Calculated properties

| crystal | space group | case | theory | remark | result |
|---|---|---|---|---|---|
| aqueous-phase ligand substitution step [SiO2(OH)2]²⁻ + C3H6O3 ⇄ [SiO(C3H4O3)(OH)2]²⁻ + H2O | - | ligand, in any protonation state: L-lactate | ωB97M-V/C-PCM//B3LYP-D4 with no outer waters | not checked against measurements, and ωB97M-V/SMD's mean absolute error on binding constants is 8.1 log units | log Keq at 25 °C 17.9 |
| free-standing 2H-WSe2 monolayer containing Ti_W beside V_Se | - | - | r²SCAN+rVV10 | a lower bound, as the guest's own compounds aren't counted; not checked against measurements | formation enthalpy of the neutral defect, ΔHf(q = 0), W-rich, Ti chemical potential set by hcp Ti 1.09 eV; formation enthalpy of the neutral defect, ΔHf(q = 0), Se-rich, Ti chemical potential set by hcp Ti 0.28 eV |
| H2O on a Si(100)-(2×1) slab whose dimers each hold one NH2 and one H, with all NH2 on the same side of the row | - | molecular adsorption, coverage 0.85 nm⁻² | HSE06-D3//r²SCAN+rVV10 | not checked against measurements | Ead (negative values indicate attraction to the surface) -0.52 eV |
| cubic indium monophosphide | #216 | O in an interstitial position (O_i), at the lowest point of the migration energy curve | r²SCAN | this method missed its lab check | lowest principal elastic dipole moment at charge 0 (positive sign: defect expands the lattice) 2.9 eV; second-largest principal component of the elastic dipole tensor for charge state 0 (positive if the defect expands the lattice) 3.1 eV; highest principal component of the elastic dipole tensor, P_max (charge state 0, positive for expansion of the host) 11.7 eV |
| polar orthorhombic (space group No. 29, Pca2_1) Hf0.5Zr0.5O2 containing W on 12.5% of cation sites and compensating cation-site vacancies on 6.25% of cation sites | - | zero external stress, random alloy modelled by one Zr14Hf12W4O64 SQS | r²SCAN | not checked against measurements; the polar phase is strongly distorted; uncertain, as one strain is very soft | Hill-averaged bulk modulus 133 GPa; G_VRH 60 GPa |
| free-standing (011) slab of polar orthorhombic (Pca21) Hf0.5Zr0.5O2 with 8 cation layers | - | polar axis: c, ordering: alternate Hf/Zr planes, positive face: F⁻ added, negative face: O → F, count on each face: 1 per 37 Å² cell | PBEsol on r²SCAN+rVV10 geometries | not checked against measurements; rough, as the bare film leaves this phase | per-pair energy of placing charges on the bare film's surfaces by reaction with HF and elimination of H2O (negative means energetically favourable) -1.792 eV |
| C11b WSi2(110)/C11b WSi2(110) contact with 7 atomic layers of N-terminated B1 TaN(111) inserted at the interface | - | films in order from the bottom, supercell of 3/7/3 surface cells, strained ≤ 3.4% to match, close-packed rows of each film at 19° then 19° to those of the film below | RPBE | the same calculation in r2SCAN missed its lab check; an idealized interface; a layer is distorted or partly rebuilt; a lower structure may exist | work of adhesion (between the lower WSi2 and the TaN) 1.82 J/m²; Wa, TaN/overlying WSi2 interface 0.79 J/m² |
| N vacancy in a TiN(111)/amorphous HfO2/TiN(111) stack with 5.2 more O per nm² | - | 6-fold Ti-coordinated site in the electrode, 3.6 Å from interface 1, 8.6×10¹³ cm⁻² | r²SCAN | one site in one model; not checked against measurements | E^f at EF of the metal electrode, vs. N2 molecules 3.06 eV |
| F on O's site in amorphous In-Ga-Zn oxide (In:Ga:Zn = 1:3:2) | - | at an O site originally bonded to Ga at 1.82 Å, Zn at 1.99 Å, Zn at 2.00 Å, Zn at 2.02 Å, Fermi level at the conduction band minimum, against ½F2 and ½O2 | DD-PBE0 | a learned potential made the glass; not checked against measurements; one site in one model | formation energy at charge +1 -0.12 eV; formation energy at charge -1 -0.22 eV |
| initially bare Ag(111), after adsorbing 1.2 Cl per nm² | - | reaction 1/2 Cl2(g) → Cl(surface), 0.86 nm² cell | RPBE//r²SCAN+rVV10 | r2SCAN+rVV10 missed its lab check | average reaction energy from zero to this coverage -1.18 eV |
| gaseous MoO(OH)2 | - | name: dihydroxooxomolybdenum | PBE0-D3(BJ)//ωB97X-D3(BJ) | not checked against measurements | vertical detachment energy (VDE) of the anion 1.35 eV |
| fluorine interstitial (F_i) in a-In-Ga-Zn-O with In:Ga:Zn = 3:2:1 | - | at a site where it rests at charge -1 as a fluoride ion, with F bonded to Zn at 2.07 Å, Ga at 2.16 Å, In at 2.33 Å, Fermi level at the conduction band minimum, against ½F2 | HSE | a learned potential made the glass; not checked against measurements; one site in one model | formation energy at charge -1 -2.97 eV |